Calculated properties

| Formula | Space group | Case | Theory | Remark | Volume [Å³/atom] |
|---|---|---|---|---|---|
| Cd3Hg2SeTe4 | R3m | - | SevenNet-0 (machine-learned potential) | - | 35.4 |
| NbWMoS<sub>6</sub> | P3m1 | -3% uniaxial strain along [11-20] | GFN1-xTB (tight binding) | doubtful: it relaxed to a cell whose proportions differ from the given one's by over 8% | 16.5 |